Computed values

formula & symmetry & theory & result \\
\hline
AlRh2NiC & P4/mmm & PBEsol & C33 374.6 GPa; C44 33.29 GPa; Voigt-Reuss-Hill Poisson ratio ν_VRH 0.371; polycrystalline longitudinal elastic wave velocity v_l 6.290 km/s; polycrystalline shear wave velocity 2.851 km/s; elastic-constant Debye temperature T_D 419.0 K \\
NbCoSi2 & P4/nmm & HSE06 & C33 306.8 GPa; C44 164.6 GPa; Voigt-Reuss-Hill Poisson ratio ν_VRH 0.210; polycrystalline longitudinal elastic wave velocity v_l 7.744 km/s; polycrystalline shear wave velocity 4.693 km/s; elastic-constant Debye temperature T_D 649.3 K \\
TaNi6Cd & P4/mmm & PBEsol & C33 273.2 GPa; C44 119.8 GPa; Voigt-Reuss-Hill Poisson ratio ν_VRH 0.310; polycrystalline longitudinal elastic wave velocity v_l 5.398 km/s; polycrystalline shear wave velocity 2.831 km/s; elastic-constant Debye temperature T_D 410.8 K \\
Hf3ZrCN3 & P3m1 & PBEsol & C33 568.6 GPa; C44 127.1 GPa; Voigt-Reuss-Hill Poisson ratio ν_VRH 0.242; polycrystalline longitudinal elastic wave velocity v_l 6.318 km/s; polycrystalline shear wave velocity 3.684 km/s; elastic-constant Debye temperature T_D 535.3 K \\
CaHf2Pt3 & P4/mmm & PBEsol & C33 184.4 GPa; C44 32.95 GPa; isotropically averaged Drude plasma energy 4.986 eV; bare in-plane plasma frequency ω_p,ab 5.604 eV; unscreened plasma frequency along c 3.432 eV; bulk resistivity × MFP, directional mean 11.54 10⁻¹⁶ Ω m² \\
Hf3C2N & I4/mmm & HSE06 & C33 561.1 GPa; C44 202.8 GPa; Voigt-Reuss-Hill Poisson ratio ν_VRH 0.180; polycrystalline longitudinal elastic wave velocity v_l 6.470 km/s; polycrystalline shear wave velocity 4.042 km/s; elastic-constant Debye temperature T_D 576.0 K \\
Ti6As & P-31m & HSE06 & C33 161.2 GPa; C44 68.84 GPa; Voigt-Reuss-Hill Poisson ratio ν_VRH 0.259; polycrystalline longitudinal elastic wave velocity v_l 6.413 km/s; polycrystalline shear wave velocity 3.660 km/s; elastic-constant Debye temperature T_D 459.3 K \\
CrNi4 & I4/m & BEEF-vdW & C33 284.5 GPa; C44 141.3 GPa; Voigt-Reuss-Hill Poisson ratio ν_VRH 0.300; polycrystalline longitudinal elastic wave velocity v_l 6.235 km/s; polycrystalline shear wave velocity 3.333 km/s; elastic-constant Debye temperature T_D 498.4 K \\
In3AsSb2 & P-3m1 & PBEsol & C33 81.71 GPa; C44 35.55 GPa; Voigt-Reuss-Hill Poisson ratio ν_VRH 0.343; polycrystalline longitudinal elastic wave velocity v_l 3.532 km/s; polycrystalline shear wave velocity 1.729 km/s; elastic-constant Debye temperature T_D 195.5 K \\
Pt2ZnGa2 & P-3m1 & PBEsol & C33 262.3 GPa; C44 47.97 GPa; Voigt-Reuss-Hill Poisson ratio ν_VRH 0.358; polycrystalline longitudinal elastic wave velocity v_l 4.245 km/s; polycrystalline shear wave velocity 1.996 km/s; elastic-constant Debye temperature T_D 265.5 K \\
SrAlPt2Sn & I-4m2 & PBEsol & C33 148.0 GPa; C44 34.21 GPa; isotropically averaged Drude plasma energy 5.515 eV; bare in-plane plasma frequency ω_p,ab 6.046 eV; unscreened plasma frequency along c 4.261 eV; bulk resistivity × MFP, directional mean 11.85 10⁻¹⁶ Ω m² \\
RbAgS & P4/nmm & PBEsol & C33 42.20 GPa; C44 12.54 GPa; Voigt-Reuss-Hill Poisson ratio ν_VRH 0.291; polycrystalline longitudinal elastic wave velocity v_l 3.143 km/s; polycrystalline shear wave velocity 1.705 km/s; elastic-constant Debye temperature T_D 195.1 K \\
Zr4V2CN5 & P3m1 & PBEsol & C33 563.8 GPa; C44 98.60 GPa; Voigt-Reuss-Hill Poisson ratio ν_VRH 0.282; polycrystalline longitudinal elastic wave velocity v_l 7.971 km/s; polycrystalline shear wave velocity 4.390 km/s; elastic-constant Debye temperature T_D 659.2 K \\
W2Nb2Ge3Si5 & P4mm & PBEsol & C33 430.5 GPa; C44 190.0 GPa; Voigt-Reuss-Hill Poisson ratio ν_VRH 0.191; polycrystalline longitudinal elastic wave velocity v_l 6.721 km/s; polycrystalline shear wave velocity 4.155 km/s; elastic-constant Debye temperature T_D 560.1 K \\
SrPdCuGe2 & I-4m2 & HSE06 & C33 124.0 GPa; C44 40.78 GPa; Voigt-Reuss-Hill Poisson ratio ν_VRH 0.301; polycrystalline longitudinal elastic wave velocity v_l 4.350 km/s; polycrystalline shear wave velocity 2.319 km/s; elastic-constant Debye temperature T_D 287.3 K \\
Mg2Pd3In & R-3m & PBEsol & C33 206.1 GPa; C44 39.69 GPa; Voigt-Reuss-Hill Poisson ratio ν_VRH 0.324; polycrystalline longitudinal elastic wave velocity v_l 4.763 km/s; polycrystalline shear wave velocity 2.431 km/s; elastic-constant Debye temperature T_D 310.4 K \\
In2Ga3P2Bi3 & R3m & PBEsol & C33 90.07 GPa; C44 18.62 GPa; Voigt-Reuss-Hill Poisson ratio ν_VRH 0.314; polycrystalline longitudinal elastic wave velocity v_l 3.408 km/s; polycrystalline shear wave velocity 1.775 km/s; elastic-constant Debye temperature T_D 192.4 K \\
RbFeO3 & R-3m & PBEsol & C33 48.14 GPa; C44 25.48 GPa; highest phonon frequency at q = 0 for the cell used in the calculation 690.3 cm^-1; Voigt-Reuss-Hill Poisson ratio ν_VRH 0.262; polycrystalline longitudinal elastic wave velocity v_l 4.934 km/s; polycrystalline shear wave velocity 2.801 km/s \\
Y3RuAu2 & P4/mmm & PBEsol & C33 156.9 GPa; C44 39.41 GPa; isotropically averaged Drude plasma energy 4.809 eV; bare in-plane plasma frequency ω_p,ab 4.770 eV; unscreened plasma frequency along c 4.885 eV; bulk resistivity × MFP, directional mean 12.79 10⁻¹⁶ Ω m² \\
BaAuGe3 & I4mm & PBEsol & C33 113.3 GPa; C44 46.68 GPa; highest phonon frequency at q = 0 for the cell used in the calculation 201.9 cm^-1; Voigt-Reuss-Hill Poisson ratio ν_VRH 0.286; polycrystalline longitudinal elastic wave velocity v_l 3.824 km/s; polycrystalline shear wave velocity 2.093 km/s \\
Ti2NP & P6_3/mmc & PBEsol & C33 403.4 GPa; C44 195.4 GPa; Voigt-Reuss-Hill Poisson ratio ν_VRH 0.228; polycrystalline longitudinal elastic wave velocity v_l 9.022 km/s; polycrystalline shear wave velocity 5.353 km/s; elastic-constant Debye temperature T_D 774.6 K \\
Ba2SrAs2 & P-3m1 & PBEsol & C33 46.61 GPa; C44 19.08 GPa; Voigt-Reuss-Hill Poisson ratio ν_VRH 0.327; polycrystalline longitudinal elastic wave velocity v_l 3.267 km/s; polycrystalline shear wave velocity 1.656 km/s; elastic-constant Debye temperature T_D 168.6 K \\
MgYNO & P4/mmm & PBEsol & C33 355.8 GPa; C44 119.8 GPa; Voigt-Reuss-Hill Poisson ratio ν_VRH 0.205; polycrystalline longitudinal elastic wave velocity v_l 8.094 km/s; polycrystalline shear wave velocity 4.928 km/s; elastic-constant Debye temperature T_D 698.2 K \\
WNi2Al3 & P4/mmm & PBEsol & C33 232.7 GPa; C44 121.8 GPa; isotropically averaged Drude plasma energy 4.553 eV; bare in-plane plasma frequency ω_p,ab 4.614 eV; unscreened plasma frequency along c 4.428 eV; bulk resistivity × MFP, directional mean 14.12 10⁻¹⁶ Ω m² \\